HBr [Fm-3m] (at 1.5 GPa) was studied in HSE06, where its calculated band gap equals 0.00 eV.